At the DFT (PBEsol) level, rhombohedral TaNb3C3 in R3m, #160 shows a bulk modulus of 278 GPa.
According to PBEsol+SOC, cubic Fr2TlGaCl6 in Fm-3m, #225 has a bulk modulus of 23 GPa.
According to PET-MAD-S 1.6 (machine-learned potential), monoclinic Hg2ZnSTe2 in Cm, #8 has a bulk modulus of 47 GPa.
According to DFT (PBEsol), rhombohedral LiAgTa2O6 in R3, #146 has a bulk modulus of 135 GPa.
According to HSE06 hybrid DFT, cubic Pt6AuBi in Fm-3m, #225 has a bulk modulus of 213 GPa.
At the DFT (PBEsol) level, tetragonal SrSn2 in I4_1/amd, #141 shows a bulk modulus of 38 GPa.
According to HSE06 hybrid DFT, trigonal BaCdO2 in P3_121, #152 has a bulk modulus of 76 GPa.
At the GAM level, LiScTe2 in P-3m1 shows a bulk modulus of 29 GPa.
At the DFT (PBEsol) level, tetragonal MgCo3Al2 in P4/mmm, #123 shows a bulk modulus of 153 GPa.
Experiment gives CuInSe2 (I-42d) a bulk modulus of 75 GPa. At the PET-MAD-S 1.6 (machine-learned potential) level, tetragonal CuInSe2 in I-42m, #121 shows a bulk modulus of 23 GPa.
According to HSE06 hybrid DFT, orthorhombic CaLaGa4 in Imm2, #44 has a bulk modulus of 59 GPa.
At the SevenNet-0 (machine-learned potential) level, tetragonal YSbSe in I4/mmm, #139 shows a bulk modulus of 61 GPa.